Within r²SCAN, B2 PdAl (space group Pm-3m) (+1.2% biaxial strain in the (001) plane) is found to have a DOS near E_F (about ±0.2 eV) of 0.301 states/eV per atom and a mean carrier speed at the Fermi energy of 10.95 10⁵ m/s.